Mo(NMe2)4 adsorbed on bare Ru(0001), adsorbed as the whole molecule, 0.99 per square nanometre by r2SCAN+rVV10 → shortest bond from adsorbate Mo to surface Ru 2.57 angstrom, shortest bond from adsorbate N to surface Ru 2.13 angstrom, shortest bond from adsorbate H to surface Ru 2.03 angstrom, largest change in molybdenum-nitrogen bond length on adsorption 0.192 angstrom, largest change in carbon-hydrogen bond length on adsorption 0.037 angstrom, largest change in carbon-nitrogen bond length on adsorption 0.016 angstrom